{"compound": "BiCa2F", "space_group": "P4/nmm", "method": "r2SCAN", "energy of formation [eV/atom]": -2.20}
{"compound": "AsIn2Sb", "space_group": "P1", "system": "Cd_In defect (site 2 of 4), 1 in every 16 substituted", "method": "r2SCAN", "lattice constant a [Å]": 4.451, "lattice constant b [Å]": 7.741, "lattice constant c [Å]": 7.781, "mean distance from the doped site to its 4 nearest neighbours [Å]": 2.748}
{"compound": "O8SiTiZr2", "space_group": "Cmm2", "system": "V_Ti (q = 0) defect, 48 atoms per supercell", "method": "PBEsol", "remark": "doubtful: the moment doesn't fit the electron count, so bands are partly filled on this k-mesh", "theoretical widest gap near the Fermi level [eV]": 2.075, "theoretical gap between filled and empty levels [eV]": 0.000}
{"compound": "Mo2TaTi", "space_group": "P4/mmm", "system": "Zr_Ta defect, 1 in every 8 substituted", "method": "HSE06", "substitution energy [eV]": 0.93}